Simulation summary

Formula & System & Functional & Remark & E$_B$(O 1s) − ⟨E$_B$(O 1s, defect-free film)⟩ [eV] \\
\hline
amorphous InGaZnO$_4$ generated with a cooling rate of 3 K/ps & O atom (neighbours Ga at 1.91 Å (which has 4 O), In at 2.20 Å (4 O), In at 2.22 Å (6 O), In at 2.25 Å (5 O); 2.92 Å from the defect) at an O vacancy holding two H (charge 0; as two H on metals; the missing O was bonded to 3 Ga; nearest metals Ga at 1.6 Å, Ga at 2.1 Å, Ga at 2.8 Å, Ga at 2.9 Å and Zn at 3.3 Å) & LAK ΔSCF on r²SCAN geometries & not checked against measurements; a learned potential made the glass; includes a lasting rearrangement of the glass & 0.22 \\